Calculations on the cleavage of the In–As bond by aqueous OH⁻ in the In(OH)$_{2}$(H$_{2}$O)-AsH$_{2}$ cluster model of InAs (1 further explicit water, etchant at 1 mol/L, an alternative to the lowest path found, hydrolysis) with ωB97M-V/SMD//B3LYP-D4 (remark: this method missed its lab check; the metal has fewer neighbors than in many solids, so may react far more easily than its film; the metal may hold too few waters; with so few waters the barrier may be far off; ωB97M-V's barriers on metals are below measured ones) yield a Gibbs free energy barrier at 25 °C (largest rise from the reactants or any preceding minimum) of 111.7 kJ mol⁻¹. Calculations on the aqueous cleavage of the In-O bond of In(OH)2(H2O)-OGa(OH)2(H2O) (a cluster model of an oxide of In, Ga, Zn or Sn, such as IGZO or ITO) by HF with H3O⁺ (extra explicit H2O: 3, etchant: 1 mol/L, preassociated, pathway: metal binds incoming ligand first) with r²SCAN-D4/SMD//B3LYP-D4 (remark: this method missed its lab check; the metal has fewer neighbors than in many solids, so may react far more easily than its film; the metal may hold too few waters; ωB97M-V's barriers on metals are below measured ones; forms with a further bridge, which can be much lower, were left out) yield a Gibbs free energy barrier at 25 °C (largest rise from the reactants or any preceding minimum) of 43.9 kJ mol⁻¹ and a decadic logarithm of the Eyring–Polanyi rate per bond in s⁻¹ at 25 °C with the pre-formed etchant complex at 1 mol dm⁻³ of 5.1. With LC-ωPBE-D3(BJ)/SMD//B3LYP-D4, we obtain for Si(OH)$_{2}$F-CH$_{2}$SiH$_{3}$ (SiC or SiCO model cluster), Si-C bond cleavage by two HF in water (associative mechanism, 3 additional explicit waters, preformed etchant complex at 1 mol/L) (remark: this method missed its lab check; B3LYP-D4 and ωB97M-V disagree, so the saddle may be misplaced) a Gibbs free energy barrier at 25 °C (largest rise from the reactants or any preceding minimum) of 144.7 kJ mol⁻¹ and a decadic logarithm of the Eyring–Polanyi rate per bond in s⁻¹ at 25 °C with the pre-formed etchant complex at 1 mol dm⁻³ of -12.6. Calculations on the aqueous oxidation of the Si-Si bond of SiH3-SiH3 (a cluster model of silicon) by HO2⁻ (no further explicit waters, etchant at 1 mol/L, an alternative to the lowest path found, multistep oxidation) with ωB97M-V/SMD//B3LYP-D4 (remark: this method missed its lab check; with so few waters the barrier may be far off) yield a Gibbs free energy barrier at 25 °C (largest rise from the reactants or any preceding minimum) of 32.8 kJ mol⁻¹. Calculations on the reaction in which H$_{2}$O$_{2}$ in water oxidizes the cadmium–tellurium bond of the CdTe model cluster Cd(OH)(H$_{2}$O)$_{2}$-TeH (extra explicit H2O: 3, etchant: 1 mol/L, path: alternative to lowest found, mechanism: multistep oxidation) with LC-ωPBE-D3(BJ)/SMD//B3LYP-D4 (remark: this method missed its lab check; the metal has fewer neighbors than in many solids, so may react far more easily than its film; the metal may hold too few waters; ωB97M-V's barriers on metals are below measured ones) yield a Gibbs free energy barrier at 25 °C (largest rise from the reactants or any preceding minimum) of 129.2 kJ mol⁻¹. Calculations on the cleavage of the Si–H bond in Si(SiH$_{3}$)$_{3}$-H (Si cluster model) by aqueous OH⁻ (associative pathway, 6 additional explicit waters, etchant concentration 1 mol/L) with ωB97M-V/SMD//B3LYP-D4 (remark: this method missed its lab check) yield a Gibbs free energy barrier at 25 °C (largest rise from the reactants or any preceding minimum) of 78.8 kJ mol⁻¹, a log₁₀(k$_{TST}$/s⁻¹) per bond (25 °C, [etchant] = 1 M) of -1.0 and a decimal logarithm of the second-order Eyring rate coefficient per bond in dm³ mol⁻¹ s⁻¹ at 25 °C and infinite dilution of -1.0. Calculations on the F⁻-induced scission of the Y–O bond of Y(OH)$_{2}$(H$_{2}$O)-OSi(OH)$_{3}$ (a model cluster for Y silicate) in water (1 M etchant, 3 more waters treated explicitly, bond from the metal to the incoming group forms first) with ωB97M-V/C-PCM//B3LYP-D4 (remark: this method missed its lab check; the metal has fewer neighbors than in many solids, so may react far more easily than its film; the metal may hold too few waters; ωB97M-V's barriers on metals are below measured ones; forms with a further bridge, which can be much lower, were left out) yield a Gibbs free energy barrier at 25 °C (largest rise from the reactants or any preceding minimum) of 38.1 kJ mol⁻¹ and a log₁₀(k$_{TST}$/s⁻¹) per bond (25 °C, [etchant] = 1 M) of 6.1. With DLPNO-CCSD(T)/CBS//B3LYP-D4 plus ωB97M-V/SMD solvation, we obtain for the aqueous cleavage of the Si-H bond of Si(OH)3-H by water (helped by NH3) (3 further explicit waters, etchant at 1 mol/L, associative path) (remark: this method missed its lab check) a Gibbs free energy barrier at 25 °C (largest rise from the reactants or any preceding minimum) of 90.7 kJ mol⁻¹ and a log₁₀(k$_{TST}$/s⁻¹) per bond (25 °C, [etchant] = 1 M) of -3.1. With ωB97M-V/C-PCM//B3LYP-D4, we obtain for Si-N bond breaking by acid hydrolysis (H$_{3}$O⁺ in water, Si3N4 cluster model Si(OH)$_{3}$-NHSiH$_{3}$) (no further explicit waters, etchant at 1 mol/L, associative path) (remark: this method missed its lab check; with so few waters the barrier may be far off; ωB97M-V's Si-N barriers are far below those from measured etch rates) a Gibbs free energy barrier at 25 °C (largest rise from the reactants or any preceding minimum) of 57.8 kJ mol⁻¹ and a log₁₀(k$_{TST}$/s⁻¹) per bond (25 °C, [etchant] = 1 M) of 2.7. Calculations on aqueous-phase rupture of the Ge–O linkage in Ge(OH)$_{3}$-OSiH$_{3}$, a cluster mimicking the oxide on SiGe, by the OH⁻ anion (no further explicit waters, etchant at 1 mol/L, associative path) with r²SCAN-D4/SMD//B3LYP-D4 (remark: this method missed its lab check; with so few waters the barrier may be far off) yield a Gibbs free energy barrier at 25 °C (largest rise from the reactants or any preceding minimum) of 42.5 kJ mol⁻¹ and a log₁₀(k$_{TST}$/s⁻¹) per bond (25 °C, [etchant] = 1 M) of 5.3. With LC-ωPBE-D3(BJ)/SMD//B3LYP-D4, we obtain for the aqueous oxidation of the Si-Si bond of SiH2-Si on an edge of a ten-atom cage cut from silicon and capped with H, as on a (100) face (a cluster model of silicon) by H2O2 with HF (3 further explicit waters, etchant at 1 mol/L, its parts already together, one-step oxidation) (remark: this method missed its lab check) a Gibbs free energy barrier at 25 °C (largest rise from the reactants or any preceding minimum) of 142.2 kJ mol⁻¹ and a decadic logarithm of the Eyring–Polanyi rate per bond in s⁻¹ at 25 °C with the pre-formed etchant complex at 1 mol dm⁻³ of -12.1. Calculations on the aqueous cleavage of the Si-N bond of Si(OSi(OH)3)(OH)2-NHSiH3 (a cluster model of nitride with silica on it) by OH⁻ with N(CH3)4⁺ (3 further explicit waters, etchant at 1 mol/L, its parts already together, associative path) with LC-ωPBE-D3(BJ)/SMD//B3LYP-D4 (remark: this method missed its lab check; ωB97M-V's Si-N barriers are far below those from measured etch rates) yield a Gibbs free energy barrier at 25 °C (largest rise from the reactants or any preceding minimum) of 50.5 kJ mol⁻¹ and a decadic logarithm of the Eyring–Polanyi rate per bond in s⁻¹ at 25 °C with the pre-formed etchant complex at 1 mol dm⁻³ of 3.9. With LC-ωPBE-D3(BJ)/SMD//B3LYP-D4, we obtain for the aqueous cleavage of the Si-Si bond of Si(OH)3-SiH2BH3⁻ (a cluster model of boron-doped silicon) by water (+3 explicit H2O, pure H2O, direct, no adduct, not the lowest path found) (remark: this method missed its lab check) a Gibbs free energy barrier at 25 °C (largest rise from the reactants or any preceding minimum) of 178.5 kJ mol⁻¹. Calculations on Si-Cl acid hydrolysis of Si(SiH$_{3}$)$_{3}$-Cl with H$_{3}$O⁺ (halogen-etched Si cluster model, aqueous) (associative pathway, 2 additional explicit waters, etchant concentration 1 mol/L) with LC-ωPBE-D3(BJ)/SMD//B3LYP-D4 (remark: this method missed its lab check; rough, as its top isn't a saddle; probably too high, as the hydronium must stay beside the bond) yield a Gibbs free energy barrier at 25 °C (largest rise from the reactants or any preceding minimum) of 83.7 kJ mol⁻¹ and a log₁₀(k$_{TST}$/s⁻¹) per bond (25 °C, [etchant] = 1 M) of -1.9. Calculations on Si–Si bond scission by OH⁻ in water for the silicon model cluster Si(SiH$_{3}$)(OH)$_{2}$–SiH$_{3}$ (associative pathway, 4 additional explicit waters, etchant concentration 1 mol/L) with ωB97M-V/C-PCM//B3LYP-D4 (remark: this method missed its lab check) yield a Gibbs free energy barrier at 25 °C (largest rise from the reactants or any preceding minimum) of 50.1 kJ mol⁻¹ and a log₁₀(k$_{TST}$/s⁻¹) per bond (25 °C, [etchant] = 1 M) of 4.0. Calculations on the cleavage of the W–O bond by aqueous H$_{2}$PO$_{4}$⁻ in the WO$_{2}$(OH)-OWO$_{2}$OH cluster model of WO$_{3}$ (1 M etchant, 3 more waters treated explicitly, bond from the metal to the incoming group forms first) with ωB97M-V/SMD//B3LYP-D4 (remark: this method missed its lab check; the metal has fewer neighbors than in many solids, so may react far more easily than its film; the metal may hold too few waters; ωB97M-V's barriers on metals are below measured ones; forms with a further bridge, which can be much lower, were left out) yield a Gibbs free energy barrier at 25 °C (largest rise from the reactants or any preceding minimum) of 36.6 kJ mol⁻¹ and a log₁₀(k$_{TST}$/s⁻¹) per bond (25 °C, [etchant] = 1 M) of 6.4.